Simulation summary

1. CoB (#62): rSCAN (remark: doubtful) D(E) averaged from about 0.2 eV below to about 0.2 eV above EF 0.182 states/eV per atom